Task: estimate the v2-sregTM result for Ni7CoB4 in Amm2.
Answer: density of electronic states g(E) within roughly 0.4 eV on either side of the Fermi level 0.669 states/eV per atom, spin polarization near the Fermi level -9.04 % and largest single-site spin moment (m_max) 0.888 Bohr magnetons

Q: What does r²SCAN give for ordered Ta0.5Nb0.5C in P2/m (ordered variant in P4/mmm)?
A: The density of electronic states g(E) within roughly 0.4 eV on either side of the Fermi level is 0.327 states/eV per atom and the relative energy E_rel (reference: P2/m ordering) is 2.617 meV/atom.